Simulation summary

According to GGA-PBEsol, Vac_F⁰ (4-fold site) in BaSr2ZnF8 (P2/m, no. 10) (36-atom host supercell) has a net spin moment of the cell of 1 μB and a largest spin moment on one atom of 0.279 μB.

At the r2SCAN+rVV10 level, Al_Ni in Ni2PTe2 (P63/mmc, no. 194) (site fraction 1/12) shows a density of states within about 0.4 eV of the Fermi level of 0.474 states/eV per atom.

According to GGA-PBEsol, Cs2HgSnTe4(100) surface (I-42m, no. 121) (4.5 Å thick film) has an electron affinity of 3.61 eV.

At the rev-vdW-DF2 level, In_Ag (site 1 of 3) in ordered BaAg2Ga1.5Al0.5 (C222, no. 21) (site fraction 1/12) shows a density of states within about 0.4 eV of the Fermi level of 0.550 states/eV per atom.

According to HSE06, LiCrGe2O6(001) surface (C2/c, no. 15) (10.2 Å thick film) has a largest spin moment on one atom of 2.535 μB.

At the HSE06+D3(BJ) level, a two-dimensional structure of NbMoS2Se2 (Cm, no. 8) (1 monolayer) (remark: doubtful: it includes the strain energy of another functional's geometry) shows a formation energy of -0.82 eV per atom.

At the SG4 level, a (110)-oriented slab of Y3Pt2Ni (approximately 12 Å thick, {110} in cubic notation, with gold replacing the outermost platinum) shows a computed band gap of 0.00 eV.

At the r²SCAN level, O_i⁰ in Sc2C3N6 (C2/m, no. 12) (33-atom host supercell) shows a largest shift of a host atom of 0.358 Å.

According to GGA-PBEsol, Vac_Ge⁰ (site 1 of 2) in GeSi2 (P2/m, no. 10) (Ge-rich limit, 48-atom supercell) has a formation energy of 3.23 eV.

According to HSE12s, a (001) film of Ti2Co (about 10 Å thick ({100} on the underlying cubic axes)) (remark: doubtful) has a work function of 3.93 eV.

According to HSE06, Hf2CoGe2 (Cmmm, no. 65) has a density of states within about 0.4 eV of the Fermi level of 0.334 states/eV per atom.

At the GGA-PBEsol level, Sc3Zn7Ga2(100) surface (C2/m, no. 12) (8.5 Å thick film) shows a work function of 3.81 eV.